First-principles data

Within r²SCAN, an O atom (bonded to 3 In and 1 Zn; 2.52 Å from the defect) at interstitial H (charge -1; as H on metal; nearest metals Zn at 1.8 Å, In at 2.0 Å, Zn at 2.1 Å, Ga at 3.1 Å and Ga at 3.4 Å) in amorphous InGaZnO4 (cooled at 3 K/ps) (remark: not checked against measurements; a learned potential made the glass; usually not the lowest form at this charge; includes a lasting rearrangement of the glass; without the cell's charged background, about 0.2 eV higher per unit of positive charge; with the core hole its sign may differ) is found to have a ΔEB(O 1s, initial state) with respect to the pristine-film O average of -0.15 eV and an O 1s BE shift (initial state only, same atom, defective minus pristine) of -0.28 eV. the reaction HI* → H* + I* on Al-terminated θ-CuAl2(001) precovered with 13.7 O per nm² (periodic surface cell of 1.46 square nanometres) was studied in r²SCAN+rVV10//rev-vdW-DF2 (remark: the same calculation in rev-vdW-DF2 missed its lab check on clean surfaces' barriers; the surface itself rearranges; the layer rearranges into a lower form than its reference; an adsorbed state may be short-lived; the layer has a lower arrangement that the search missed; the barrier may be far too high, as the path may not begin at the reactant's lowest pose; the saddle has no imaginary mode on a rigid slab; counts from the reactant's rearranged layer; the top may be too high, as its layer is in a higher form than the reactant's; may include a further rebuilding of the surface; the saddle is mainly another motion than the bond's breaking), where its energy barrier for the surface reaction from the adsorbed initial state equals 0.99 eV. Within HSE06 on r²SCAN+rVV10 geometries, Sn-doped antipolar orthorhombic Pbca ZrO2 with 37.5% of the cation sites occupied by Sn (zero stress, one Zr20Sn12O64 special quasirandom structure (SQS)) (remark: not checked against measurements; the monoclinic phase is strongly distorted) is found to have a ΔE relative to the monoclinic phase of 105.3 meV per formula unit. The removal of one surface atom as WF6(g) on clean W(110) surface after uptake of 14.2 F atoms/nm² (in-plane supercell area: 0.85 nm2) was studied in rev-vdW-DF2//r²SCAN+rVV10 (remark: not checked against measurements; an upper bound), where its removal energy at the easiest site found, with any ligands taken from the surface equals 5.30 eV. The etch step (*N)2(*NH)SiF + HF(g) → (*N)2SiF2···*NH2 (HF adding across the Si-N back bond (to *NH)) on F/NH-terminated β-Si3N4(0001) (6.0 F/nm², 6.0 NH/nm²) (lateral cell size: 1.50 nm²) was studied in r²SCAN+rVV10, where its Si-F distance at the transition state (a bond that the reaction forms) equals 2.13 Å, its N-H distance at the transition state (a bond that the reaction forms) equals 1.16 Å, its fluorine–hydrogen separation in the transition state for the bond that breaks equals 1.25 Å and its lower bound on the magnitude of the TS imaginary frequency equals 507 cm-1. Within HSE06-D3//r²SCAN+rVV10, Cl2 adsorbed on Cl-terminated Si(100)-(2×1) with one Cl per dimer atom (molecularly adsorbed at 0.85 per nm²) (remark: not checked against measurements; at best metastable, as a reacted form is lower in r2SCAN+rVV10) is found to have an electronic adsorption energy ΔE_ads, exothermic negative of -0.19 eV. the aqueous equilibrium [WO(O2)2(H2O)2] ⇌ [WO(O2)2(OH)(H2O)]⁻ + H⁺ (ligand, in any protonation state: peroxide) was studied in PBE0-D3(BJ)/SMD//B3LYP-D4 with 12 explicit outer waters (remark: the same calculation in ωB97M-V/SMD missed its lab check; the method's mean absolute error on like measurements is 2.2 log units), where its −log₁₀ Ka (T = 25 °C) equals 0.1. the reaction cyclo[CH(O)CH2CH2CHCHCH]* + O* → cyclo[CCHCH(O)CH2CH2CH]* + OH* on Ru(0001) was studied in optB88-vdW//rev-vdW-DF2 (remark: the same calculation in rev-vdW-DF2 missed its lab check), where its activation energy Ea (reference: reactants adsorbed separately) equals 1.73 eV. the HF2⁻-induced splitting of the Si–N bond of the water-solvated silicon nitride cluster Si(OH)3-NHSiH3 (with 3 extra explicit water molecules and 1 M etchant, via an associative route) was studied in PBE0-D3(BJ)/SMD//B3LYP-D4 (remark: this method missed its lab check; ωB97M-V's Si-N barriers are far below those from measured etch rates), where its overall free-energy barrier ΔG‡ (25 °C, largest climb from the reactants or any earlier minimum) equals 54.3 kJ mol⁻¹ and its log₁₀(k_TST/s⁻¹) per bond (25 °C, [etchant] = 1 M) equals 3.3. the aqueous cleavage of the In-P bond of In(OH)2(H2O)-PH2 (a cluster model of InP) by water (4 further explicit waters, in pure water, hydrolysis) was studied in ωB97M-V/C-PCM//B3LYP-D4 (remark: this method missed its lab check; no saddle was found, so a constrained structure stands in for it; includes the metal's uptake of water; the metal may hold too few waters), where its ΔG of TS2 vs. separated reactants (In–P cleavage, 25 °C) equals 128.3 kJ mol⁻¹. a T-phase (P4mm) PbTiO3 (001) layer between two grounded Pt (001) contacts (17 cation planes thick, ending in PbO, fcc Pt strained to fit the film, abrupt single-domain model, planes counted from the interface that the polarization points away from) was studied in r²SCAN+rVV10 (remark: not checked against measurements), where its Bader charge averaged over the cations in cation plane 13 equals 1.43 e, its Bader charge averaged over the cations in cation plane 14 equals 2.29 e, its Bader charge averaged over the cations in cation plane 15 equals 1.43 e, its Bader charge averaged over the cations in cation plane 16 equals 2.29 e and its Bader charge averaged over the cations in cation plane 17 equals 1.16 e. The reaction O-[C4H12NSi]* + HfI4 → O-HfI3* + [C4H12NSi]I at a full inhibitor layer of bis(dimethylamino)dimethylsilane (bound by SiMe2(NMe2)2 + H* → SiC4H12N* + C2H7N; 1.7 per nm²) on amorphous HfO2 surface bearing 6.7 OH groups per nm² (1.19 nm² surface unit cell, gas-phase pressure of 10 Pa) was studied in transition-state theory on r²SCAN+rVV10 (remark: not checked against measurements; an unconfirmed saddle; one patch of a glass that a learned potential made; with estimated vibrations), where its log₁₀ of the Arrhenius prefactor for the surface reaction starting from the adsorbed state, in s⁻¹, at 250 °C equals 11.4 and its log10[k(250 °C)/s⁻¹] for the adsorbed precursor state reacting equals -6.5. Within DD-PBE0 on HSE06 geometries, interstitial Ir in α-quartz SiO2 [P3221] (charge +1, spin 1, about C2 symmetry, nucleus: O with 2 Si at 1.61 Å, 3.45 Å from the atom with the most spin, mean of 2 alike) is found to have an isotropic part of the ¹⁷O hyperfine tensor of -1.06 MHz, an anisotropic part b of the ¹⁷O hyperfine interaction (A∥ = a_iso + 2b) of -0.53 MHz, an eQV_zz/h at the ¹⁷O nucleus of -5.48 MHz and a ∫(ρ↑ − ρ↓) dV over the atom's Voronoi cell of 0.008 electrons. Within r²SCAN+rVV10, the ligand transfer O* + Hhfac → O-H* + hfac*, which hands hfac to a top Mg atom (originally bonded to 5 O) on clean MgO(100) slab (in-plane supercell area: 1.41 nm2) (remark: not checked against measurements) is found to have a ΔE_rxn (separated reactants → product) of -2.20 eV. gaseous MgCl(NEt2) (name: chloro(diethylamido)magnesium) was studied in ωB97X-D3(BJ), where its Hirshfeld partial charge on magnesium equals 0.62 e, its Hirshfeld partial charge on chlorine equals -0.38 e and its NEt2 ligand charge (Hirshfeld) equals -0.24 e. Within ωB97M-V//ωB97X-D3(BJ), the gas-phase dissociative ionization e⁻ + YCl2(OiPr) → YCl2⁺ + OiPr + 2 e⁻ (remark: not checked against measurements) is found to have a 0 K thermochemical threshold energy of 11.70 eV.